First-principles data

Calculations on α-TiAu with HISS yield a DOS near E$_F$ (about ±0.2 eV) of 0.357 states/eV per atom and a mean Fermi speed of 5.857 10⁵ m/s.

Calculations on monoclinic Mo$_3$Ru (P2/m) (cell parameters taken from Mo$_3$Ag) with AM05 yield a DOS near E$_F$ (about ±0.2 eV) of 1.241 states/eV per atom and a mean Fermi speed of 3.593 10⁵ m/s.

With r²SCAN, we obtain for YPt4CuGa2 (P4/mmm) (on the lattice of YRh4CuGa2) a DOS near E$_F$ (about ±0.2 eV) of 0.502 states/eV per atom.

With GGA-PBEsol, we obtain for hexagonal Ti$_2$RuMoN$_4$ (P-6m2) (cell parameters taken from Ti$_2$NbMoN$_4$) a DOS near E$_F$ (about ±0.2 eV) of 0.545 states/eV per atom.

Calculations on monoclinic IrAgCu$_3$ (Cm) (+3.6% isotropic strain within the (001) plane) with r²SCAN yield a DOS near E$_F$ (about ±0.2 eV) of 0.575 states/eV per atom, an energy relative to the unstrained structure of 34.22 meV atom⁻¹ and an average of the two in-plane principal stresses (tension taken as positive) of 10.28 GPa.

With r²SCAN, we obtain for rhombohedral Ag$_2$Pd$_3$Sn$_2$ (R3m) (cell parameters taken from Mg$_2$Pd$_3$Sn$_2$) a DOS near E$_F$ (about ±0.2 eV) of 0.300 states/eV per atom.

With MS1, we obtain for rhombohedral CuPtF$_6$ (R-3) ([0001] axis strained uniaxially by -2%) a DOS near E$_F$ (about ±0.2 eV) of 0.617 states/eV per atom, a spin polarization around the Fermi energy of -100 % and a maximum local spin moment of 0.811 μ_B.

With GGA-PBEsol, we obtain for SrTiGe (P4/nmm) a DOS near E$_F$ (about ±0.2 eV) of 1.122 states/eV per atom, a spin polarization around the Fermi energy of 1.24 %, a G$_{VRH}$ of 20.20 GPa, a Young's modulus (Voigt–Reuss–Hill average) of 47.08 GPa, an elastic modulus C$_{11}$ of 86.39 GPa and an elastic modulus C$_{12}$ of 22.34 GPa.

With r²SCAN, we obtain for LaC2 (I4/mmm) (on the lattice of EuC2) a DOS near E$_F$ (about ±0.2 eV) of 0.315 states/eV per atom and a mean Fermi speed of 7.656 10⁵ m/s.

Calculations on tetragonal MgPt$_5$As (P4/mmm) with HSE yield a DOS near E$_F$ (about ±0.2 eV) of 0.328 states/eV per atom.

With r²SCAN+rVV10, we obtain for MoSbBi (I4/mmm) a DOS near E$_F$ (about ±0.2 eV) of 0.505 states/eV per atom.

With GGA-PBEsol, we obtain for orthorhombic Nb$_3$Mo (Cmcm) a DOS near E$_F$ (about ±0.2 eV) of 1.045 states/eV per atom, a G$_{VRH}$ of 41.34 GPa, a Young's modulus (Voigt–Reuss–Hill average) of 116.2 GPa, a Poisson's ratio (Hill) of 0.406, a longitudinal sound velocity v$_l$ (polycrystalline) of 5.316 km s⁻¹ and a transverse acoustic velocity v$_T$ in polycrystalline form of 2.115 km s⁻¹.

Calculations on trigonal CGSe (P3m1) with r²SCAN yield a DOS near E$_F$ (about ±0.2 eV) of 0.135 states/eV per atom.

With GGA-PBEsol, we obtain for orthorhombic Y$_3$Zr (Pmm2) a DOS near E$_F$ (about ±0.2 eV) of 1.694 states/eV per atom, a mean Fermi speed of 2.167 10⁵ m/s, a ħω_p (directional average) of 3.470 eV and a direction-averaged ρλ of 12.54 10⁻¹⁶ Ω m².

Calculations on Zr2S (P63/mmc) with HSE yield a DOS near E$_F$ (about ±0.2 eV) of 0.305 states/eV per atom.

With vdW-DF3-opt2, we obtain for ScZrRhCu (F-43m) a DOS near E$_F$ (about ±0.2 eV) of 0.756 states/eV per atom and a mean Fermi speed of 3.864 10⁵ m/s.